Relaxed structures from a DFT study of the aqueous cleavage of the Ti-N bond of Ti(NH2)3-NHTi(NH2)3 (a cluster model of a nitrogen-rich nitride of Ti) by HF; 3 further explicit waters

They can include metastable forms and fragments. Learned potentials proposed many of the starting structures.

An intermediate (1 F, 20 H, 7 N, 3 O and 2 Ti atoms, singlet), relaxed in B3LYP-D4 in a continuum of water:
33
pbc="F F F"
N 1.722 -1.905 3.097
Ti 1.007 -0.081 1.978
N 1.626 -1.362 0.049
N -0.777 -1.438 1.756
N 0.254 1.164 0.445
Ti -1.451 0.924 -0.874
N -2.916 1.267 -2.586
N 0.294 1.853 -2.69
N -0.833 -0.734 -1.74
F -1.697 2.847 -0.707
O 2.821 0.524 1.92
O -2.571 0.284 0.208
O 0.351 0.697 3.31
H 2.518 -1.653 3.688
H 1.015 -2.306 3.718
H 1.744 -2.371 0.158
H 2.488 -1.012 -0.373
H -1.153 -1.719 2.663
H -0.62 -2.296 1.223
H 0.106 2.083 0.87
H -3.594 1.997 -2.354
H -2.44 1.568 -3.44
H -0.062 1.828 -3.649
H 1.182 1.348 -2.698
H -1.279 -1.639 -1.591
H -0.315 -0.77 -2.618
H 1.037 1.305 -0.2
H 0.511 2.83 -2.485
H 3.089 1.13 2.625
H -3.445 0.426 -2.825
H -1.519 -0.913 1.266
H 0.866 -1.214 -0.635
H 2.042 -2.662 2.488

An intermediate (1 F, 20 H, 7 N, 3 O and 2 Ti atoms, singlet), relaxed in B3LYP-D4 in a continuum of water:
33
pbc="F F F"
N 0.15 -1.15 1.763
Ti 1.356 -1.743 -0.219
N 2.903 -2.478 1.25
N 2.355 0.198 0.341
N -0.252 -0.668 -1.07
Ti -0.695 1.456 -1.066
N -1.822 3.422 -1.325
N -3.165 0.551 -0.531
N -0.806 1.662 0.89
F -1.403 1.198 -2.859
O 0.464 -3.424 -0.025
O 0.847 2.075 -1.334
O 2.309 -1.934 -1.585
H 0.665 -1.101 2.644
H -0.233 -0.208 1.577
H 2.616 -2.384 2.227
H 3.808 -2.01 1.163
H 3.357 0.177 0.143
H 2.253 0.484 1.317
H -0.272 -0.921 -2.062
H -1.762 3.76 -2.288
H -1.469 4.164 -0.718
H -3.552 0.077 -1.349
H -3.826 1.291 -0.284
H -1.672 1.627 1.428
H -0.11 2.173 1.435
H -1.101 -1.089 -0.682
H -3.185 -0.123 0.237
H 0.682 -4.1 -0.683
H -2.817 3.317 -1.112
H 1.945 0.948 -0.237
H 3.074 -3.474 1.092
H -0.642 -1.775 1.923

The reactants' complex (1 F, 20 H, 7 N, 3 O and 2 Ti atoms, singlet), relaxed in B3LYP-D4 in a continuum of water:
33
pbc="F F F"
N -1.581 -2.568 -1.464
Ti -0.728 -0.553 -1.028
N -2.76 0.114 -1.829
N -2.057 -0.902 0.956
N -0.587 1.412 -0.218
Ti 1.072 1.477 1.136
N 3.025 0.521 1.635
N 2.245 1.506 -0.838
N 0.2 0.656 2.66
F 3.137 -1.191 -0.608
O 0.005 -0.329 -2.519
O 1.232 3.068 1.594
O 0.656 -1.173 0.084
H -2.523 -2.714 -1.093
H -1.625 -2.761 -2.468
H -3.517 0.153 -1.143
H -3.092 -0.48 -2.594
H -1.653 -0.276 1.661
H -1.946 -1.85 1.324
H -0.493 2.11 -0.96
H 3.033 0.104 2.567
H 3.213 -0.225 0.94
H 2.626 0.56 -1.009
H 3.039 2.148 -0.787
H -0.025 1.137 3.531
H 0.157 -0.351 2.823
H -1.432 1.674 0.295
H 1.698 1.775 -1.657
H 1.599 -1.257 -0.242
H 3.811 1.176 1.595
H -3.062 -0.72 0.929
H -2.675 1.056 -2.219
H -0.992 -3.298 -1.054
